First-principles data

| Formula | Case | Method | Remark | Result |
|---|---|---|---|---|
| free-standing (001) slab of polar orthorhombic (Pca21) Hf0.5Zr0.5O2 with 6 cation layers | polar axis along c, alternating Hf/Zr layers, uptake of 1 H2O per 26 Å² on each face, face polarity labels taken from the as-cut slab | HSE06 on r²SCAN+rVV10 geometries | not checked against measurements; the film left that phase as it relaxed, and what it became depends on the search; sensitive to the arrangement of H; the k-mesh can miss a band edge | ionisation energy EI on the P+ side 7.73 eV; ionization energy of the negative polar surface 7.19 eV; electron affinity (positive polarization face) 2.06 eV; P− surface electron affinity 1.51 eV; computed band-gap energy (counting any surface states) 5.67 eV |
| free-standing (011) slab of polar orthorhombic (Pca21) ZrO2 with 8 cation layers | polar axis ∥ c, double-sided NH3 adsorption at 1 per 38 Å² per face | one-shot HSE06 on r²SCAN+rVV10 orbitals and geometries | not checked against measurements; it may have no barrier to the lower form; sensitive to the arrangement of H; only metastable; the k-mesh can miss a band edge | ionisation energy EI on the P+ side 4.46 eV; ionization energy of the negative polar surface 6.40 eV; electron affinity (positive polarization face) 1.39 eV; P− surface electron affinity 3.33 eV; computed band-gap energy (counting any surface states) 3.08 eV |
| isolated slab with 6 metal-atom layers built from bulk P42/nmc HfO2 in the (110) orientation | Miller indices referred to a 3.6 × 3.6 × 5.2 Å cell, 1 HF adsorbed per 26 Å² surface cell on each side | r²SCAN+rVV10 | not checked against measurements; it may have no barrier to the lower form; sensitive to the arrangement of H; only metastable; the k-mesh can miss a band edge | energy from the valence band maximum to the vacuum level (average of both surfaces) 7.75 eV; electron affinity averaged over both surfaces 3.12 eV; computed band-gap energy (counting any surface states) 4.63 eV |